Formula & Space group & System & Theory & Remark & Result \\
\hline
amorphous In-Ga oxide (In:Ga = 1:5) & - & Ga atom (bonded to 3 O and 1 H; to 4 O without the defect; 1.63 Å from the defect) at an O vacancy holding one H (charge +1; as H on metal; the missing O was bonded to 1 In and 2 Ga; nearest metals Ga at 1.6 Å, Ga at 2.0 Å, In at 2.5 Å, Ga at 3.3 Å and Ga at 3.6 Å) & r2SCAN & not checked against measurements; a learned potential made the glass; without the cell's charged background, about 0.2 eV higher per unit of positive charge; with the core hole its sign may differ & initial-state chemical shift of the Ga 1s binding energy from its mean in the defect-free film 0.30 eV; initial-state gallium 1s core-electron binding energy minus that of the same atom without the defect 0.80 eV \\
180° ferroelectric domain wall lying in the (11-20) plane of wurtzite Al0.083In0.917N & - & armchair domain wall, single random-alloy snapshot (240 sites) & HSE06 on r2SCAN+rVV10 geometries & not checked against measurements & EDW 242 mJ/m²; average domain wall migration barrier per unit area for a one-step advance of a flat wall 229 mJ/m² \\
aqueous cleavage of the In-O bond of In(OH)2(H2O)-OGa(OH)2(H2O) (a cluster model of an oxide of In, Ga, Zn or Sn, such as IGZO or ITO) by oxalic acid & - & with 3 extra explicit water molecules and 1 M etchant, route where the new group first attaches to the metal & LC-ωPBE-D3(BJ)/SMD//B3LYP-D4 & this method missed its lab check; includes the metal's uptake of water; the metal may hold too few waters; forms with a further bridge, which can be much lower, were left out & free energy of the pre-reaction complex with respect to the isolated reactants at 25 °C -68.6 kJ/mol; ΔG_TS1 referenced to the separate reactants (In–O bond making and H transfer, T = 25 °C) -16.4 kJ/mol; free energy of intermediate 1 (bond not yet cleaved, new ligand other than water bound to the metal) at 25 °C with respect to the separated reactants -94.5 kJ/mol; Gibbs free energy of TS2 (In–O bond formation) relative to the separated reactants at 25 °C -56.2 kJ/mol; relative Gibbs energy of TS3 (In-O scission, 25 °C, separated reactants = 0) -57.4 kJ/mol \\
pristine RuO2(110) & - & ordered monolayer of the amine C8H19N (R-NH2 → RNH2*, R = octyl) & BEEF-vdW on rev-vdW-DF2 geometries & not checked against measurements; r2SCAN+rVV10's magnetism here may be an artefact; a small difference, which magnifies errors; at one density or more, without spin, though the layer may be magnetic & incremental reaction energy per added molecule (2.55 → 3.40 nm⁻², negative if exothermic) -1.1 eV; incremental reaction energy per added molecule (3.40 → 5.10 nm⁻², negative if exothermic) -0.3 eV \\
otherwise hydrogen-covered silicon (001)-(2×1) surface with SB steps in the nonrebonded configuration & - & reaction Si3H8(g) → SiH(SiH3)2* + H* (dissociative adsorption) at two neighbouring atoms of a step's edge (bare Si and bare Si), in-plane supercell area 4.73 nm² & r2SCAN+rVV10 & - & zero-point correction to E_ads before reaction 0.03 eV; zero-point energy correction to the reaction energy from the separated reactants to the product 0.06 eV \\
aqueous oxidation of the Ge-Ge bond of Ge(OGeH3)(GeH3)2-GeH3 (a cluster model of germanium under its native oxide) by H2O2 & - & one-step oxidation pathway at c_etchant = 1 M, model with 3 additional explicit H₂O & ωB97M-V/SMD//B3LYP-D4 & this method missed its lab check; ωB97M-V's barriers for Ge and SiGe are far above those from measured etch rates & overall free-energy barrier ΔG‡ (25 °C, largest climb from the reactants or any earlier minimum) 148.4 kJ/mol; log₁₀(k_TST/s⁻¹) per bond (25 °C, [etchant] = 1 M) -13.2; log10 k_Eyring (second order, per bond, k in L mol⁻¹ s⁻¹, dilute limit, 25 °C) -13.2 \\
tetragonal rutile SnO2 & - & complex of a N substitutional on O and a N substitutional on O, charge +2, spin 1, about C1 symmetry, nucleus: Sn with 5 O at 2.00 to 2.06 Å and 1 N at 2.26 Å, 3.17 Å from the atom with the most spin & HSE06 & the isotropic part lacks core polarization & A(¹¹⁹Sn) principal value (smallest in magnitude) -260 MHz; A(¹¹⁹Sn) principal value (middle in magnitude) -262 MHz; largest-magnitude principal value of the ¹¹⁹Sn hyperfine tensor -316 MHz \\
IrSi & #62 & Bi impurity, element-rich limits at μi = μi(pure element) or where a vacancy formation energy reaches zero, other compounds neglected & optB86b-vdW on r2SCAN geometries & the same calculation in r2SCAN missed its lab check; this route is in doubt & Q (V_Si mechanism, equilibrium, Ir-rich, from the most stable site) 3.06 eV; activation energy for Si-vacancy-mediated diffusion at equilibrium under Si-rich conditions, referenced to the most stable site 4.52 eV \\